## Mn2FeCo [R3m], (11-20) surface, 4.9 Å film
r2SCAN results
calculated band gap: 0.00 eV

## Pd1 Sb2 Ti5(101) [#140], 11.5 Å slab
HSE06 results
calculated band gap: 0.00 eV

## CdGaNO [Pca21], (010) surface, 13.8 Å film
LDA results
calculated band gap: 0.71 eV

## Cu2 Ge1 Hg1 S3 Se1 [#8]
HSE06 results
calculated band gap: 0.98 eV

## In6 O8 Ta1 V1 [#25]
PBEsol results
calculated band gap: 1.06 eV

## Mn2 N1 P1 Y1(100) [#63], 5.4 Å slab
HSE06 results
calculated band gap: 0.00 eV

## B1 C2 La1 Y1(100) [#107], 7.5 Å slab
HSE06 results
calculated band gap: 0.15 eV

## In2 Pd3 Sb1 [#63]
HSE06 results
calculated band gap: 0.00 eV

## SrCo4Ge6, (001) film, about 8 Å thick (on the ordered crystal's own axes), with Pb for the outermost Ge
r2SCAN results
calculated band gap: 0.00 eV

## Zr3Ti2N5 [Immm]
HSE06 results
calculated band gap: 0.00 eV

## Sn1 V2(110) [#139], 11.4 Å slab
PBEsol results
calculated band gap: 0.00 eV

## Ag12 Al1 Ga5 [#189]
HSE12s results
calculated band gap: 0.00 eV

## Ba1 Li2 S1 Si1 Te3 [#8]
HSE06 results
calculated band gap: 1.62 eV

## Ir3 W1(111) [#221], 6.7 Å slab
SOGGA results
calculated band gap: 0.00 eV

## Al12 Co1(001) [#204], 11.1 Å slab
HSE06 results
calculated band gap: 0.00 eV

## O3 Os1 Tl1 [#148]
HSE06 results
calculated band gap: 0.27 eV

## O6 Ta2 Zn1 [#12]
r2SCAN results
calculated band gap: 4.36 eV
experimental value: O6 Ta2 Zn1 (Pbcn): band gap = 4.36 eV

## Al5 Nb1 Ti2(100) [#139], 9.8 Å slab
r2SCAN results
calculated band gap: 0.00 eV

## Cu2 Fe1 Pt1(110) [#99], 9.5 Å slab
r2SCAN results
calculated band gap: 0.00 eV

## Sr2Ni3, (100) film, about 8 Å thick, with Ca for the outermost Sr
HISS results
calculated band gap: 0.00 eV

## Pb1 S2 Zn1 [#123]
HSE06 results
calculated band gap: 0.00 eV

## Al4 Cr1(100) [#87], 9.7 Å slab
HSE06 results
calculated band gap: 0.00 eV

## Al1 Si1 Ta1(0001) [#153], 6.7 Å slab
HSE06 results
calculated band gap: 0.00 eV

## Ta1 Zn8(100) [#139], 12.3 Å slab
WC results
calculated band gap: 0.00 eV